Calculated properties

With PET-MAD, by heating in classical dynamics, we obtain for trigonal SrMg₅P₄ (No. 164) (temperature: 2400) a first structural phase transition temperature (change in average-structure symmetry, MD with a universal MLIP) of 2025 K.

Calculations on tetragonal ScIn (No. 123) (temperature: 1600) with PET-OMat, by heating in classical dynamics yield a first structural phase transition temperature (change in average-structure symmetry, MD with a universal MLIP) of 1200 K.